DFT results

Formula; Symmetry; System; Functional; Result
AlCu; P-6m2; +2% uniaxial strain along [1-100]; GGA-PBEsol; "DOS within ~0.2 eV of E_F 0.248 states/eV per atom; Fermi-surface average of v_F 8.317 10⁵ m/s; energy difference ΔE with respect to the unstrained lattice 1.279 meV atom⁻¹; longitudinal stress in uniaxial tension (+) or compression (−) 2.008 GPa"
NiAs-type MoN; P63/mmc; +2.25% biaxial strain in the (0001) plane, other dimensions held; RPBE; "DOS within ~0.2 eV of E_F 0.491 states/eV per atom; Fermi-surface average of v_F 6.704 10⁵ m/s"
AgZn; Pm-3m; on the lattice of CuZn; LDA; "DOS within ~0.2 eV of E_F 0.195 states/eV per atom; Fermi-surface average of v_F 15.46 10⁵ m/s; shear modulus (VRH average) 88.10 GPa; aggregate Young's modulus Y (VRH) 245.5 GPa; elastic stiffness coefficient c11 414.5 GPa; elastic stiffness coefficient c12 367.5 GPa"
TaNb2WB4; R3m; on the lattice of TaNb2WC4; GGA-PBE; DOS within ~0.2 eV of E_F 0.246 states/eV per atom
HfZr2N3; I4/mmm; -; GGA-PBE; DOS within ~0.2 eV of E_F 0.318 states/eV per atom
SrBaRu2O6; Fm-3m; at 4 GPa; AM05; "DOS within ~0.2 eV of E_F 0.700 states/eV per atom; spin polarization near E_F 7.41 %; largest on-site spin moment 0.572 μB"
Ni3Zn; Pm-3m; -; r2SCAN+rVV10; "DOS within ~0.2 eV of E_F 0.681 states/eV per atom; Fermi-surface average of v_F 3.396 10⁵ m/s; spin polarization near E_F -58.44 %; largest on-site spin moment 0.501 μB"
GeSiCSn; Cm; +1.5% biaxial strain in the (001) plane; GGA-PBEsol; DOS within ~0.2 eV of E_F 0.298 states/eV per atom